Simulation summary

[r²SCAN with semicore states] reduced-density amorphous InGaZnO4 (ρ = 5.53 g cm⁻³), O atom (bonded to 2 In and 1 Zn at 1.91 to 2.08 Å), defect-free quenched configuration #2 (remark: such values missed their lab check; a learned potential made the glass): C_Q (e²qQ/h) of ¹⁷O = 4.64 MHz
[r²SCAN+rVV10] atomic N adsorbed on fluorinated monoclinic HfO2(-111), with 18.3 F per nm², areal density of adsorbates: 0.76 nm⁻² (remark: the surface is metastable, as it has a lower form; a bond of the surface opens): E_def(surface) = 2.81 eV, E_int between the deformed adsorbate and surface = -3.42 eV, E_ads,nl (nonlocal dispersion part of the adsorption energy) = 0.04 eV, zero-point energy change upon adsorption (ΔZPE) = 0.11 eV, highest harmonic ν̃ of the adsorbate = 1147 cm-1
[harmonic transition-state theory on rev-vdW-DF2] elementary step cyclo[CCHCHCHCHCH]* + O* -> cyclo[CCCHCHCHCH]* + OH* on the Mo(110) surface (remark: this method missed its lab check on barriers): log10 of the site-normalized forward rate constant in s⁻¹ at unit coverages, 200 °C = -2.4, log10 of the site-normalized forward rate constant in s⁻¹ at unit coverages, 300 °C = 0.4, log10 of the site-normalized forward rate constant in s⁻¹ at unit coverages, 400 °C = 2.4, 300 °C reverse rate constant per site at unit coverages, log10(k/s⁻¹) = 6.6
[r²SCAN-D4//ωB97X-D3(BJ)] H atom loss from gaseous SiHBr3 to form SiBr3 (remark: not checked against measurements): bond dissociation energy D_0 = 3.51 eV